Simulation summary

According to DFT (r2SCAN), S trapped at a vacancy of Ta in tantalum nitride (TaN) [P-62m, No. 189] (most stable of the nonequivalent Ta vacancy sites, S with 1 Ta and 3 N neighbors) has a shortest S-Ta distance of 2.28 Å, a shortest S-N distance of 2.29 Å and a distance of S from the nearest ideal Ta site (a vacated one) of 0.71 Å.